Calculated properties

## Au<sub>3</sub>BaCa in Cmcm, orthorhombic
DFT-r2SCAN results
ρ × λ (worst axis): 29.9 ×10⁻¹⁶ Ω m²

## Na<sub>4</sub>NiO<sub>6</sub>Rh in C2, monoclinic
r2SCAN+U shifted to the HSE06 gap results
refractive index at 589 nm for light polarized at 25° to a: 2.27
refractive index at 589 nm in a direction 35° from the b axis: 1.87
refractive index at 589 nm at 37° to the c axis: 2.31